## tetragonal K1 Mn1 P1 [P4/nmm], rubidium on the potassium site, 12.5% Rb doping, -1.5% biaxial strain in the (001) plane
DFT (PBE) results
remark: not the ground state
unit cell dimension a: 3.737 angstrom
lattice parameter c: 10.91 angstrom
mean distance between the dopant and its 4 nearest neighbours: 3.381 angstrom
volumetric strain based on volume per atom: 1.206 %

## (0 1 0) orthorhombic InLiSe₂ surface, film 4.3 angstroms in thickness
PBE+D3 results
ionization potential: 6.15 eV

## PtGe₂, (100) surface slab, ~12 Å thick, outermost Ge replaced by Al
rev-vdW-DF2 results
E_vac − EF: 4.46 eV

## Sc2GaAlN4 [Cm]
vdW-DF-cx results
remark: doubtful: it includes the strain energy of another functional's geometry
enthalpy of mixing ΔH_mix from the C2/m end members Sc₃AlN₄ and Ga₃AlN₄: 27.33 meV atom⁻¹

## rhombohedral ordered Cd₀.₅Zn₀.₅S₀.₅Se₀.₅ [R3m], S-site P (P_S), 14.3% P-doped
DFT (PBE) results
unit cell dimension a: 4.063 angstrom
lattice parameter c: 20.67 angstrom
mean distance between the dopant and its 4 nearest neighbours: 2.386 angstrom
volumetric strain based on volume per atom: -0.419 %

## HfTa3 [Cmmm], (010) surface, 11.8 Å film
DFT (PBEsol) results
near-Fermi-level density of states (DOS, window half-width ≈ 0.2 eV): 1.440 states/eV per atom

## triclinic Ga₄Al₂ZnAgHf₄ [P1̄]
PW91 results
near-Fermi-level density of states (DOS, window half-width ≈ 0.4 eV): 0.517 states/eV per atom

## InGaAl4P6 [C222], neutral Li interstitial, 24-atom cell, from the pure elements
rSCAN results
remark: doubtful: it includes the strain energy of another functional's geometry
energy of formation: 0.65 eV

## hexagonal TiSiC₂ [P6₃mc]
MACE-MPA-0 (machine-learned potential) results
remark: without LO-TO splitting
ω_max(Γ): 625 1/cm

## (112̄0) trigonal NiPtFe surface [P3m1], film 4.0 angstroms in thickness
DFT (r2SCAN) results
remark: doubtful: it includes the strain energy of another functional's geometry
surface energy per unit area: 2.09 J/m²

## (112̄0) hexagonal Nb₂TaP₃ surface [P6̄m2], film 8.3 angstroms in thickness
DFT (PBE) results
calculated VBM–CBM gap: 0.00 eV

## tetragonal AlK₂F₅ [P4/mmm]
HSE06@PBE results
calculated width of the largest electronic gap close to EF: 8.722 eV
calculated HOMO-LUMO energy gap ΔEHL: 8.722 eV